Within hybrid DFT (HSE06), tetragonal HgAg₂GeTe₄ (space group I4̄2m) is found to have a computed band gap of 0.21 eV.

cubic Zn₂AgPd (space group Fm3̄m) was studied in DFT-PBEsol, where its lowest optical phonon at the zone centre (negative if imaginary) equals 123.0 cm⁻¹, its electron-phonon coupling constant λ equals 0.360 and its electrons' mean free path at 300 K equals 13.29 nm.

monoclinic AlCdLiTe₃ (space group Cm) was studied in SCAN (remark: doubtful), where its hole mass (harmonic mean over directions) equals 0.430 m_e.

tetragonal GaAlNa₂S₄ (space group I4̄) was studied in DFT-PBEsol, where its hole mass (harmonic mean over directions) equals 0.690 m_e, its elastic constant C11 equals 81.64 GPa, its elastic constant C12 equals 29.69 GPa, its elastic constant C13 equals 32.04 GPa and its elastic constant C33 equals 29.94 GPa.